Relaxed structures from a DFT study of Ni on Pt's site at the 1/2⟨110⟩ 60° dislocation in Pt (Fm-3m)

They can include metastable forms and reference structures, such as a clean host or a free molecule. Learned potentials proposed many of the starting structures, and made any amorphous part.

The defect in the dipole's cell (NiPt629, net moment 1.5 μB), relaxed in PBEsol with the first 417 atoms held:
630
Lattice="42.2779 0 -0.6929 1.1936 27.1104 0.6847 0 0 8.3149" pbc="T T T"
Pt 19.886 1.14 -0.294
Pt 40.86 10.074 -0.264
Pt 42.398 12.442 -0.335
Pt 14.929 1.365 -0.198
Pt 28.166 5.28 -0.194
Pt 23.306 5.441 -0.23
Pt 25.012 7.633 -0.173
Pt 39.349 7.726 -0.17
Pt 36.134 9.88 -0.16
Pt 41.211 3.319 -0.053
Pt 37.839 5.403 -0.083
Pt 29.799 7.508 -0.136
Pt 34.577 7.553 -0.115
Pt 31.403 9.778 -0.118
Pt 26.667 9.852 -0.117
Pt 23.578 12.271 -0.046
Pt 20.491 14.74 0.061
Pt 22.11 16.962 0.119
Pt 6.497 8.136 0.16
Pt 19.104 19.406 0.208
Pt 20.867 21.591 0.25
Pt 3.283 10.302 0.276
Pt 22.611 23.738 0.27
Pt 1.832 7.935 0.397
Pt 19.376 26.111 0.375
Pt 3.902 3.552 0.641
Pt 0.425 5.613 0.55
Pt 2.385 1.282 0.67
Pt 5.384 5.79 0.67
Pt 7.409 1.505 0.841
Pt 22.359 1.022 1.047
Pt 17.409 1.259 1.143
Pt 24.053 3.176 1.091
Pt 12.444 1.446 1.191
Pt 19.124 3.394 1.151
Pt 9.064 3.68 1.159
Pt 30.59 5.237 1.244
Pt 25.738 5.352 1.16
Pt 20.866 5.542 1.173
Pt 15.929 5.752 1.247
Pt 27.405 7.556 1.227
Pt 22.625 7.728 1.214
Pt 41.734 7.829 1.162
Pt 38.498 9.97 1.181
Pt 14.135 3.605 1.255
Pt 35.419 5.313 1.308
Pt 40.266 5.507 1.277
Pt 10.762 5.854 1.346
Pt 32.19 7.507 1.269
Pt 36.963 7.631 1.253
Pt 17.899 7.949 1.26
Pt 13.284 8.148 1.343
Pt 29.034 9.793 1.27
Pt 33.769 9.811 1.255
Pt 24.306 9.941 1.27
Pt 19.616 10.17 1.302
Pt 25.925 12.167 1.324
Pt 42.171 1.156 1.377
Pt 8.763 8.133 1.436
Pt 14.958 10.408 1.369
Pt 21.236 12.392 1.36
Pt 16.558 12.638 1.411
Pt 22.828 14.614 1.423
Pt 2.049 26.11 1.411
Pt 7.009 26.345 1.436
Pt 10.299 10.499 1.458
Pt 11.866 12.784 1.473
Pt 18.149 14.861 1.467
Pt 13.451 15.044 1.499
Pt 8.742 15.061 1.545
Pt 19.773 17.083 1.526
Pt 15.062 17.283 1.539
Pt 10.327 17.362 1.539
Pt 7.154 19.589 1.536
Pt 3.893 21.74 1.505
Pt 8.726 21.892 1.52
Pt 5.439 24.047 1.453
Pt 5.625 10.413 1.583
Pt 7.17 12.741 1.56
Pt 4.032 14.919 1.631
Pt 5.595 17.263 1.58
Pt 21.477 19.298 1.577
Pt 2.381 19.417 1.591
Pt 16.719 19.502 1.596
Pt 11.931 19.631 1.558
Pt 13.566 21.857 1.617
Pt 10.327 24.161 1.561
Pt 4.186 8.041 1.68
Pt 0.937 10.184 1.742
Pt 2.468 12.557 1.679
Pt 18.426 21.693 1.653
Pt 20.14 23.853 1.695
Pt 15.229 24.049 1.711
Pt 21.849 25.993 1.715
Pt 11.971 26.372 1.709
Pt 16.908 26.219 1.792
Pt 2.878 5.714 1.933
Pt 1.406 3.435 2.005
Pt 4.893 1.414 2.082
Pt 6.46 3.672 2.175
Pt 42.398 12.442 2.437
Pt 19.886 1.14 2.478
Pt 9.943 1.492 2.474
Pt 21.594 3.28 2.498
Pt 23.306 5.441 2.541
Pt 40.859 10.074 2.507
Pt 14.929 1.365 2.573
Pt 16.637 3.508 2.587
Pt 28.166 5.28 2.577
Pt 18.411 5.65 2.59
Pt 8.079 5.824 2.644
Pt 29.799 7.508 2.636
Pt 25.012 7.633 2.599
Pt 39.349 7.726 2.602
Pt 20.252 7.835 2.617
Pt 36.134 9.88 2.612
Pt 41.211 3.319 2.719
Pt 11.615 3.668 2.662
Pt 37.839 5.403 2.688
Pt 13.394 5.828 2.683
Pt 34.577 7.553 2.657
Pt 15.576 8.061 2.684
Pt 31.403 9.778 2.654
Pt 26.667 9.852 2.654
Pt 21.955 10.049 2.667
Pt 17.285 10.295 2.717
Pt 23.578 12.271 2.726
Pt 11.017 8.177 2.773
Pt 12.629 10.482 2.798
Pt 18.898 12.518 2.77
Pt 14.214 12.732 2.826
Pt 20.491 14.74 2.833
Pt 2.986 23.939 2.84
Pt 4.534 26.236 2.789
Pt 6.497 8.136 2.932
Pt 7.97 10.47 2.898
Pt 9.519 12.784 2.899
Pt 15.803 14.967 2.87
Pt 11.096 15.078 2.904
Pt 22.11 16.962 2.891
Pt 17.423 17.193 2.923
Pt 7.96 17.331 2.938
Pt 12.695 17.344 2.923
Pt 4.767 19.512 2.939
Pt 9.541 19.634 2.925
Pt 6.312 21.83 2.886
Pt 11.142 21.902 2.95
Pt 7.883 24.131 2.87
Pt 9.486 26.403 2.935
Pt 3.283 10.302 3.048
Pt 4.817 12.664 3.001
Pt 6.387 15.004 2.968
Pt 3.231 17.173 3.01
Pt 19.104 19.406 2.98
Pt 14.325 19.58 2.967
Pt 20.867 21.591 3.021
Pt 15.994 21.783 3.035
Pt 22.611 23.738 3.042
Pt 12.779 24.121 3.044
Pt 1.679 14.814 3.077
Pt 17.681 23.958 3.103
Pt 19.376 26.111 3.147
Pt 1.832 7.935 3.169
Pt 14.443 26.308 3.173
Pt 0.425 5.613 3.322
Pt 2.385 1.282 3.441
Pt 3.902 3.552 3.412
Pt 5.385 5.79 3.442
Pt 7.409 1.505 3.613
Pt 22.359 1.022 3.818
Pt 17.409 1.259 3.915
Pt 24.053 3.176 3.863
Pt 19.124 3.394 3.923
Pt 9.064 3.68 3.931
Pt 25.738 5.352 3.931
Pt 20.866 5.543 3.944
Pt 41.734 7.829 3.933
Pt 12.444 1.446 3.963
Pt 14.135 3.605 4.027
Pt 30.59 5.237 4.016
Pt 40.266 5.507 4.048
Pt 15.929 5.752 4.018
Pt 32.19 7.507 4.04
Pt 27.405 7.556 3.998
Pt 36.963 7.631 4.025
Pt 22.625 7.728 3.986
Pt 17.9 7.949 4.032
Pt 29.034 9.793 4.042
Pt 33.769 9.811 4.026
Pt 24.306 9.941 4.042
Pt 38.498 9.97 3.953
Pt 42.171 1.156 4.149
Pt 35.419 5.313 4.079
Pt 10.763 5.854 4.118
Pt 13.284 8.148 4.114
Pt 19.616 10.17 4.074
Pt 14.958 10.408 4.14
Pt 25.925 12.167 4.095
Pt 21.236 12.392 4.132
Pt 8.763 8.133 4.208
Pt 10.299 10.499 4.23
Pt 16.558 12.638 4.183
Pt 11.866 12.784 4.245
Pt 22.828 14.614 4.195
Pt 18.149 14.861 4.239
Pt 5.439 24.047 4.225
Pt 2.049 26.11 4.182
Pt 7.009 26.345 4.208
Pt 7.17 12.741 4.331
Pt 13.451 15.044 4.271
Pt 8.742 15.061 4.316
Pt 19.773 17.083 4.298
Pt 15.062 17.283 4.311
Pt 10.327 17.362 4.311
Pt 21.477 19.298 4.349
Pt 7.153 19.589 4.308
Pt 11.931 19.631 4.33
Pt 3.893 21.74 4.277
Pt 8.726 21.892 4.292
Pt 10.327 24.161 4.332
Pt 5.625 10.413 4.355
Pt 2.468 12.557 4.45
Pt 4.032 14.919 4.403
Pt 5.595 17.263 4.352
Pt 2.381 19.417 4.362
Pt 16.719 19.502 4.367
Pt 18.426 21.693 4.425
Pt 13.566 21.857 4.389
Pt 4.186 8.041 4.452
Pt 0.937 10.184 4.514
Pt 20.14 23.853 4.467
Pt 15.229 24.049 4.482
Pt 21.849 25.992 4.487
Pt 11.971 26.372 4.48
Pt 16.908 26.219 4.564
Pt 2.878 5.714 4.705
Pt 1.406 3.435 4.777
Pt 4.894 1.414 4.854
Pt 6.46 3.672 4.947
Pt 19.886 1.14 5.25
Pt 9.943 1.492 5.246
Pt 42.398 12.442 5.208
Pt 14.929 1.365 5.345
Pt 21.594 3.28 5.27
Pt 28.166 5.28 5.349
Pt 23.306 5.441 5.313
Pt 40.859 10.074 5.279
Pt 16.638 3.508 5.359
Pt 11.615 3.668 5.433
Pt 18.412 5.65 5.362
Pt 8.079 5.824 5.416
Pt 29.799 7.508 5.408
Pt 25.012 7.633 5.37
Pt 34.577 7.553 5.428
Pt 39.349 7.726 5.373
Pt 20.252 7.835 5.389
Pt 31.403 9.778 5.425
Pt 26.667 9.852 5.426
Pt 36.134 9.88 5.384
Pt 21.955 10.049 5.439
Pt 41.211 3.319 5.491
Pt 37.839 5.403 5.46
Pt 13.394 5.828 5.455
Pt 15.576 8.061 5.456
Pt 11.017 8.177 5.545
Pt 17.285 10.295 5.489
Pt 23.578 12.271 5.498
Pt 18.898 12.518 5.542
Pt 12.629 10.482 5.569
Pt 14.214 12.732 5.597
Pt 20.491 14.74 5.604
Pt 15.803 14.967 5.641
Pt 2.986 23.939 5.612
Pt 7.883 24.131 5.642
Pt 4.534 26.236 5.56
Pt 6.497 8.136 5.703
Pt 7.97 10.47 5.67
Pt 9.519 12.784 5.67
Pt 6.387 15.004 5.739
Pt 11.096 15.078 5.675
Pt 22.11 16.962 5.663
Pt 17.423 17.193 5.695
Pt 7.96 17.331 5.71
Pt 12.695 17.344 5.695
Pt 4.767 19.512 5.711
Pt 9.541 19.634 5.697
Pt 14.325 19.58 5.739
Pt 6.312 21.83 5.658
Pt 11.142 21.902 5.722
Pt 9.486 26.403 5.706
Pt 3.283 10.302 5.819
Pt 4.817 12.664 5.772
Pt 1.679 14.814 5.848
Pt 3.231 17.173 5.782
Pt 19.104 19.406 5.751
Pt 20.867 21.591 5.793
Pt 15.994 21.783 5.807
Pt 22.61 23.738 5.813
Pt 12.779 24.121 5.815
Pt 1.832 7.935 5.94
Pt 17.68 23.958 5.875
Pt 19.376 26.111 5.919
Pt 14.443 26.308 5.944
Pt 0.425 5.613 6.093
Pt 2.385 1.282 6.213
Pt 3.902 3.552 6.184
Pt 5.385 5.79 6.213
Pt 7.409 1.505 6.384
Pt 22.359 1.022 6.59
Pt 24.053 3.176 6.634
Pt 17.409 1.259 6.687
Pt 12.444 1.446 6.735
Pt 19.124 3.394 6.695
Pt 9.064 3.68 6.702
Pt 25.738 5.352 6.703
Pt 20.866 5.543 6.716
Pt 41.734 7.829 6.705
Pt 38.498 9.97 6.725
Pt 14.135 3.605 6.798
Pt 30.59 5.237 6.788
Pt 40.266 5.507 6.82
Pt 15.929 5.752 6.79
Pt 32.19 7.507 6.812
Pt 27.405 7.556 6.77
Pt 36.963 7.631 6.797
Pt 22.625 7.728 6.758
Pt 17.9 7.949 6.803
Pt 29.034 9.793 6.814
Pt 33.769 9.811 6.798
Pt 24.306 9.941 6.814
Pt 19.616 10.17 6.846
Pt 42.171 1.156 6.921
Pt 35.419 5.313 6.851
Pt 10.762 5.854 6.889
Pt 13.284 8.148 6.886
Pt 14.958 10.408 6.912
Pt 25.925 12.167 6.867
Pt 21.236 12.392 6.904
Pt 8.763 8.133 6.98
Pt 10.299 10.499 7.002
Pt 16.558 12.638 6.954
Pt 11.866 12.784 7.017
Pt 22.828 14.614 6.966
Pt 18.149 14.861 7.011
Pt 13.451 15.044 7.042
Pt 3.893 21.74 7.048
Pt 5.439 24.047 6.996
Pt 2.049 26.11 6.954
Pt 7.009 26.345 6.979
Pt 5.625 10.413 7.126
Pt 7.17 12.741 7.103
Pt 8.742 15.061 7.088
Pt 19.773 17.083 7.07
Pt 5.595 17.263 7.123
Pt 15.062 17.283 7.083
Pt 10.327 17.362 7.083
Pt 21.477 19.298 7.12
Pt 2.381 19.417 7.134
Pt 16.719 19.502 7.139
Pt 7.153 19.589 7.08
Pt 11.931 19.631 7.101
Pt 8.726 21.892 7.063
Pt 10.327 24.161 7.104
Pt 4.186 8.041 7.224
Pt 2.468 12.557 7.222
Pt 4.032 14.919 7.174
Pt 18.426 21.693 7.196
Pt 13.566 21.857 7.16
Pt 20.14 23.853 7.239
Pt 0.937 10.184 7.286
Pt 15.229 24.049 7.254
Pt 21.849 25.992 7.259
Pt 16.908 26.219 7.336
Pt 11.971 26.372 7.252
Pt 1.406 3.435 7.549
Pt 2.878 5.714 7.477
Pt 4.893 1.414 7.625
Pt 6.46 3.672 7.718
Pt 9.943 1.492 8.018
Pt 21.594 3.28 8.042
Pt 16.637 3.508 8.131
Pt 18.411 5.65 8.134
Pt 11.615 3.668 8.205
Pt 8.079 5.824 8.187
Pt 13.393 5.828 8.227
Pt 20.252 7.835 8.16
Pt 15.576 8.061 8.227
Pt 21.955 10.049 8.211
Pt 11.017 8.177 8.317
Pt 17.285 10.295 8.261
Pt 12.629 10.482 8.341
Pt 18.898 12.518 8.314
Pt 4.533 26.236 8.332
Pt 7.97 10.47 8.442
Pt 14.214 12.732 8.369
Pt 9.519 12.784 8.442
Pt 15.803 14.967 8.413
Pt 11.096 15.078 8.447
Pt 6.312 21.83 8.429
Pt 2.986 23.939 8.384
Pt 7.883 24.131 8.414
Pt 4.817 12.664 8.544
Pt 6.387 15.004 8.511
Pt 17.423 17.193 8.467
Pt 7.96 17.331 8.482
Pt 12.695 17.344 8.467
Pt 4.767 19.512 8.483
Pt 9.541 19.634 8.468
Pt 14.325 19.58 8.511
Pt 11.142 21.902 8.493
Pt 9.485 26.403 8.478
Pt 1.679 14.814 8.62
Pt 3.231 17.173 8.554
Pt 15.994 21.783 8.578
Pt 17.68 23.958 8.647
Pt 12.779 24.121 8.587
Pt 14.443 26.308 8.716
Pt 24.829 0.912 -0.367
Pt 29.766 0.755 -0.271
Pt 26.506 3.083 -0.282
Pt 39.258 14.588 -0.259
Pt 37.695 12.226 -0.211
Pt 31.403 2.979 -0.139
Pt 33.005 5.25 -0.099
Pt 28.278 12.093 -0.078
Pt 32.987 12.087 -0.124
Pt 29.863 14.355 -0.053
Pt 34.555 14.416 -0.14
Pt 34.72 0.8 -0.024
Pt 39.684 1.031 0.01
Pt 36.293 3.097 -0.034
Pt 25.169 14.496 0.01
Pt 31.432 16.659 -0.038
Pt 32.958 19.113 -0.03
Pt 26.768 16.727 0.053
Pt 28.434 18.989 0.081
Pt 31.058 21.282 0.077
Pt 23.826 19.185 0.162
Pt 25.811 21.384 0.173
Pt 27.611 23.524 0.166
Pt 29.303 25.676 0.245
Pt 32.694 23.435 0.294
Pt 24.328 25.874 0.278
Pt 34.318 25.636 0.572
Pt 36.314 21.356 0.693
Pt 39.341 25.859 0.744
Pt 37.813 23.591 0.759
Pt 42.795 23.823 0.778
Pt 41.298 21.53 0.862
Pt 27.296 0.817 1.033
Pt 39.891 19.209 1.017
Pt 40.048 12.33 1.115
Pt 41.606 14.702 1.062
Pt 38.44 16.841 1.144
Pt 28.955 3.011 1.159
Pt 35.34 12.142 1.224
Pt 36.907 14.482 1.191
Pt 32.244 0.74 1.256
Pt 33.847 3.013 1.319
Pt 30.634 12.063 1.289
Pt 32.21 14.368 1.292
Pt 33.752 16.693 1.289
Pt 35.222 19.009 1.255
Pt 37.2 0.909 1.398
Pt 38.748 3.204 1.352
Pt 27.515 14.403 1.366
Pt 29.099 16.655 1.394
Pt 30.702 18.966 1.417
Pt 24.44 16.838 1.475
Pt 26.146 19.074 1.51
Pt 28.344 21.306 1.512
Pt 30.134 23.451 1.544
Pt 33.674 21.313 1.568
Pt 23.321 21.484 1.603
Pt 25.099 23.625 1.605
Pt 26.812 25.763 1.622
Pt 0.867 17.07 1.683
Pt 31.798 25.633 1.752
Pt 35.271 23.478 1.994
Pt 36.837 25.735 2.095
Pt 41.839 25.985 2.121
Pt 38.842 21.429 2.238
Pt 40.322 23.706 2.179
Pt 42.271 19.315 2.333
Pt 24.83 0.912 2.404
Pt 40.789 16.961 2.448
Pt 29.765 0.756 2.502
Pt 26.506 3.083 2.489
Pt 39.258 14.587 2.513
Pt 37.537 19.099 2.507
Pt 31.404 2.98 2.633
Pt 32.986 12.084 2.647
Pt 37.695 12.226 2.561
Pt 34.556 14.407 2.632
Pt 36.095 16.736 2.61
Pt 34.724 0.803 2.747
Pt 36.294 3.098 2.737
Pt 33.005 5.25 2.672
Pt 28.279 12.093 2.694
Pt 29.863 14.356 2.718
Pt 31.428 16.648 2.734
Pt 39.687 1.033 2.781
Pt 25.169 14.496 2.782
Pt 26.768 16.726 2.824
Pt 32.953 19.019 2.759
Pt 28.435 18.987 2.851
Pt 23.826 19.184 2.934
Pt 31.017 21.282 2.855
Pt 25.803 21.383 2.948
Pt 1.463 21.636 2.914
Pt 27.607 23.523 2.941
Pt 29.301 25.673 3.019
Pt 24.328 25.874 3.05
Pt 32.703 23.435 3.085
Pt 34.325 25.644 3.342
Pt 36.341 21.358 3.474
Pt 37.835 23.597 3.532
Pt 39.352 25.864 3.516
Pt 41.303 21.53 3.635
Pt 42.799 23.823 3.551
Pt 27.297 0.819 3.804
Pt 41.606 14.703 3.833
Pt 39.891 19.21 3.789
Pt 28.955 3.012 3.929
Pt 40.048 12.33 3.887
Pt 38.44 16.844 3.917
Pt 32.248 0.742 4.028
Pt 35.34 12.141 3.996
Pt 36.907 14.483 3.963
Pt 35.221 19.014 4.033
Pt 33.848 3.014 4.09
Pt 38.749 3.205 4.124
Pt 30.633 12.062 4.06
Pt 27.515 14.403 4.138
Pt 32.209 14.362 4.065
Pt 33.754 16.68 4.068
Pt 37.205 0.912 4.171
Pt 29.097 16.655 4.167
Pt 24.44 16.838 4.247
Pt 30.696 18.967 4.194
Pt 26.146 19.074 4.281
Pt 28.366 21.308 4.282
Pt 30.151 23.451 4.324
Pt 23.325 21.485 4.376
Pt 25.103 23.626 4.378
Pt 26.814 25.764 4.395
Pt 0.868 17.071 4.455
Pt 33.735 21.323 4.453
Pt 31.808 25.632 4.521
Pt 35.298 23.499 4.765
Pt 36.851 25.743 4.867
Pt 41.84 25.986 4.894
Pt 38.844 21.43 5.012
Pt 40.323 23.706 4.952
Pt 42.27 19.316 5.105
Pt 24.83 0.912 5.176
Pt 40.789 16.961 5.22
Pt 29.768 0.756 5.273
Pt 26.506 3.083 5.261
Pt 37.695 12.226 5.333
Pt 39.258 14.589 5.285
Pt 37.531 19.109 5.285
Pt 31.404 2.98 5.405
Pt 33.005 5.251 5.444
Pt 32.986 12.085 5.42
Pt 34.555 14.411 5.406
Pt 36.095 16.739 5.383
Pt 34.725 0.805 5.52
Pt 36.294 3.098 5.509
Pt 28.278 12.093 5.466
Pt 29.864 14.355 5.491
Pt 31.428 16.648 5.507
Pt 32.947 19.03 5.538
Pt 39.686 1.032 5.554
Pt 25.169 14.496 5.553
Pt 26.768 16.726 5.596
Pt 28.433 18.988 5.623
Pt 31.089 21.282 5.63
Pt 23.827 19.185 5.705
Pt 25.823 21.385 5.719
Pt 1.464 21.636 5.686
Pt 27.618 23.524 5.712
Pt 29.307 25.677 5.789
Pt 24.328 25.874 5.821
Pt 32.734 23.428 5.878
Pt 34.33 25.649 6.117
Pt 36.292 21.36 6.249
Pt 37.811 23.587 6.308
Pt 42.796 23.823 6.323
Pt 39.344 25.859 6.289
Pt 41.299 21.53 6.408
Pt 27.297 0.819 6.576
Pt 41.606 14.703 6.605
Pt 39.89 19.211 6.56
Pt 28.955 3.012 6.701
Pt 40.048 12.33 6.658
Pt 36.908 14.484 6.735
Pt 38.44 16.844 6.686
Pt 32.245 0.739 6.801
Pt 30.634 12.063 6.832
Pt 35.339 12.144 6.768
Pt 32.21 14.369 6.837
Pt 33.752 16.706 6.843
Pt 35.212 19.041 6.808
Pt 37.199 0.908 6.942
Pt 33.847 3.013 6.862
Pt 38.747 3.203 6.896
Pt 27.515 14.404 6.91
Pt 29.099 16.656 6.939
Pt 24.44 16.838 7.019
Pt 30.694 18.968 6.966
Pt 26.146 19.074 7.053
Pt 28.386 21.308 7.053
Ni 33.709 21.339 7.15
Pt 23.327 21.485 7.146
Pt 30.148 23.452 7.087
Pt 25.104 23.626 7.148
Pt 0.868 17.071 7.226
Pt 26.814 25.765 7.165
Pt 31.805 25.629 7.289
Pt 35.235 23.454 7.534
Pt 36.832 25.732 7.638
Pt 40.314 23.704 7.723
Pt 41.836 25.984 7.665
Pt 38.83 21.429 7.781
Pt 42.27 19.315 7.877
Pt 40.789 16.961 7.991
Pt 37.534 19.101 8.049
Pt 36.097 16.739 8.151
Pt 1.462 21.636 8.457
